Simulation summary

Hf(N(CH3)2)2(NH3)Cp adsorbed on Hf/N-terminated HfN(100) | rev-vdW-DF2 (remark: the program warned about an electronic state) | shortest Hf-N distance (adsorbate Hf, surface N): 2.35 Å | shortest Hf-Hf bond length at the adsorbate/surface interface: 3.22 Å | shortest N-Hf distance (adsorbate N, surface Hf): 2.30 Å | shortest C-Hf distance (adsorbate C, surface Hf): 2.59 Å | longest hafnium-nitrogen bond length in the adsorbate: 2.46 Å | longest carbon-nitrogen bond length in the adsorbate: 1.47 Å
Hf(OMe)4 adsorbed on TiN(111), with a full layer of NH in the places of the next N, coverage 1.08 per nm², intact | r2SCAN+rVV10 (remark: an idealized termination) | shortest adsorbate–surface Hf–N distance: 2.38 Å | shortest adsorbate–surface Hf–H distance: 2.35 Å | N-H(surf)···O hydrogen bond length (shortest, H···O): 1.75 Å | largest change in Hf-O bond length on adsorption: 0.155 Å | largest change in C-O bond length on adsorption: 0.011 Å